Task: estimate the r²SCAN+rVV10 result for an isolated O atom on a freestanding graphene monolayer with a single C vacancy defect (remark: r2SCAN+rVV10 missed the one such barrier measured; the top is no saddle, but the path's highest minimum).
Answer: energy relative to the free atom (at the transition state for passing through) -7.58 eV, energy relative to ½ O2 (at the transition state for passing through) -4.77 eV and energy relative to an adatom on the pristine sheet (at the transition state for passing through) -5.78 eV

Task: estimate the LAK on r²SCAN geometries result for Ge:Sn (Fd-3m, [Sn] = 2.0×10²⁰ cm⁻³, 0.463% of Ge sites) (neutral dopants on a regular lattice, r2SCAN cell of the dopant-free crystal, SOC off, L valley used for the CBM) (remark: not checked against measurements).
Answer: shift of the valence band edge on doping (aligned at the host's cores) 0.006 eV, spectral weight kept by the valence band edge 100 %, share of the valence band edge on Sn 0.8 %, shift of the conduction band edge on doping (aligned at the host's cores) 0.006 eV, spectral weight kept by the conduction band edge 100 % and share of the conduction band edge on Sn 0.4 %

Task: estimate the r²SCAN+rVV10 result for the reaction Ru(dmpd)2 → C14H21Ru* + H* (by C-H scission; Ru(dmpd)2 = bis(2,4-dimethylpentadienyl)ruthenium) at a full inhibitor layer of bis(dimethylamino)dimethylsilane (bound by SiMe2(NMe2)2 → SiC6H17N2* + ½ H2; 1.9 per nm²) on Ru (0001), bare (cell footprint 1.57 nm²) (remark: not checked against measurements; the inhibitors move aside, over an unknown barrier).
Answer: transition-state energy (relative to the separated reactants) 1.47 eV, activation barrier (from the adsorbed state) 2.27 eV and shift of the transition-state energy by the inhibitor (inhibited less uninhibited surface, each at its best site) 5.13 eV

Task: estimate the r²SCAN+rVV10 result for a free-standing (011) film of 8 cation layers cut from monoclinic (P21/c) Hf0.5Zr0.5O2 (Hf and Zr in alternate planes, 2×1 cell, bare) (remark: not checked against measurements).
Answer: mean bond length of O bound to 2 cations (at the surface) 1.98 Å, mean Bader charge of O bound to 2 cations (at the surface) -1.21 e, mean bond length of O bound to 3 cations (at the surface) 2.12 Å and mean Bader charge of O bound to 3 cations (at the surface) -1.32 e

Task: estimate the r²SCAN-D4//ωB97X-D3(BJ) result for gaseous MnH(CO)4 (name: tetracarbonylhydridomanganese) (remark: not checked against measurements).
Answer: vertical ionization energy 8.98 eV, vertical electron affinity 2.13 eV, adiabatic electron affinity 2.56 eV and anion vertical detachment energy 2.74 eV

Task: estimate the LAK on r²SCAN geometries result for an O atom (bonded to 2 In and 1 Zn at 1.88 to 2.10 Å) in reduced-density amorphous InGaZnO4 (ρ = 4.75 g cm⁻³) (quenched sample no. 4, free of defects) (remark: such values missed their lab check; a learned potential made the glass).
Answer: quadrupole coupling C_Q of ¹⁷O 4.96 MHz

Q: What does harmonic transition-state theory on optB88-vdW//rev-vdW-DF2 give for CH3NHCH2* dissociation to CH3NHCH* + H* on the CoAl(110) surface exposing both Al and Co (remark: the same calculation in rev-vdW-DF2 missed its lab check on barriers)?
A: The log10 of the forward rate constant in s⁻¹ (200 °C) is 11.3, the log10 of the forward rate constant in s⁻¹ (300 °C) is 11.6, the log10 of the forward rate constant in s⁻¹ (400 °C) is 11.9 and the log10 of the backward rate constant in s⁻¹ (300 °C, per site at unit coverages) is 8.1.

Q: What does r2SCAN give for an O atom (bonded to 2 Ga and 2 Zn; 3.11 Å from the defect) at an O vacancy (charge +2; the missing O was bonded to 3 Ga; nearest metals Ga at 2.5 Å, Ga at 2.6 Å, Ga at 2.8 Å, Zn at 3.5 Å and Ga at 3.6 Å) in amorphous In-Ga-Zn oxide (In:Ga:Zn = 1:2:1) (remark: not checked against measurements; a learned potential made the glass; includes a lasting rearrangement of the glass; without the cell's charged background, about 0.2 eV higher per unit of positive charge; with the core hole its sign may differ)?
A: The initial-state O 1s binding-energy shift (relative to its element's mean in the defect-free film) is 0.43 eV and the initial-state O 1s binding-energy shift (relative to the same atom without the defect) is 0.18 eV.

Q: What does ωB97M-V//ωB97X-D3(BJ) give for the gas-phase dissociation Ga(MeCp)Me2⁻ → Ga(MeCp)Me⁻ (rearranged) + CH3 (remark: not checked against measurements)?
A: The dissociation energy at 0 K is 1.59 eV.

Q: What does LAK on r²SCAN geometries give for the P-4m2 phase of Si3Ge in which bismuth substitutes for 12.5% of the germanium atoms (1.5×10²¹ dopants per cm³) (ordered alloy, neutral dopants in a periodic supercell, undoped r2SCAN lattice parameters, without SOC) (remark: not checked against measurements)?
A: The dopant scattering potential for electrons (rms matrix element times cell volume, between states 1.14 Å⁻¹ apart and 0.20 eV from the band edge) is 120 eV Å³.

Q: What does one-shot HSE06 on r²SCAN+rVV10 orbitals and geometries give for a free-standing (111) film of 5 cation layers cut from polar orthorhombic (Pca21) HfO2 (polar axis c, at -1.5% biaxial strain, with 1 × (OH⁻ added on the positive face and H⁺ added on the negative face) per 44 Å² cell) (remark: not checked against measurements)?
A: The surface energy (mean of both faces, relative to the equally strained crystal and free H2O at 0 K) is 0.9 J/m², the energy relative to the bulk monoclinic (P21/c) phase without strain and free H2O at 0 K is 332.9 meV per cation, the energy of the equally strained crystal that it was cut from relative to the bulk monoclinic (P21/c) phase without strain is 95.1 meV per cation and the energy change from the bare film (per pair of charges put on the faces, taking up H2O, negative if favorable) is -2.270 eV.

Task: estimate the a collision-limit estimate on ωB97M(2)//PBE0-D3(BJ) result for the gas-phase reaction Zn(CF3)Cl → Zn(CF3) + Cl (remark: not checked against measurements).
Answer: log10 of an upper bound on the high-pressure rate constant in s⁻¹ (200 °C) -31.5, log10 of an upper bound on the high-pressure rate constant in s⁻¹ (300 °C) -23.0 and log10 of an upper bound on the high-pressure rate constant in s⁻¹ (400 °C) -17.0

Q: What does r²SCAN + SOC + Boltzmann transport with a constant relaxation time give for Al2Zr3 (P42/mnm) (r2SCAN lattice parameters and atomic positions) (remark: the same calculation in r2SCAN missed its lab check on Hall coefficients for a constant mean free path; so anisotropic that a polycrystal's value can lie far from the mean)?
A: The ordinary weak-field Hall coefficient at 295 K (negative if electron-like) (field along a) is 1.25 ×10⁻¹⁰ m³/C, the ordinary weak-field Hall coefficient at 295 K (negative if electron-like) (field along c) is 5.38 ×10⁻¹⁰ m³/C and the ordinary weak-field Hall coefficient at 295 K (negative if electron-like) (averaged over directions) is 2.62 ×10⁻¹⁰ m³/C.

Q: What does r²SCAN-D4//ωB97X-D3(BJ) give for cleavage of the TiF2–O bond in gas-phase TiOF2 (remark: not checked against measurements)?
A: The bond dissociation energy at 0 K is 6.96 eV.

Task: estimate the ωB97M-V//r²SCAN+rVV10 result for the reaction BuSH → SBu* + H* (by S-H scission, opening one of the surface's Si-Si bonds; BuSH = butanethiol) on Si(100)-(2×1), with one NH2 and one H on each dimer, and every NH2 on the same side of the row (1.18 nm² cell) (remark: not checked against measurements).
Answer: reaction energy (from the separated reactants to the adsorbed products) -1.01 eV

Task: estimate the r2SCAN result for O migration in bulk Mo (remark: this method missed its lab check).
Answer: energy of the substitutional O above the most stable state of O there 0.30 eV and energy of the interstitial O above the most stable state of O there 0.00 eV